tetragonal PdF2 was studied in DFT-LDA (remark: without LO-TO splitting), where its highest optical phonon frequency at Γ equals 434 1/cm.
ordered MgS0.25Se0.25Te0.5 in P-42m was studied in DFT (PBEsol), where its lowest Γ-point phonon frequency excluding acoustic modes (imaginary reported as negative) equals 55.38 1/cm.
GeAs2S2Te2 in I-4m2 was studied in r2SCAN meta-GGA, where its formation enthalpy equals 0.13 eV atom⁻¹.
Nb7Fe6 μ phase was studied in DFT (PBE), where its magnetic moment equals 0.51 Bohr magnetons per atom.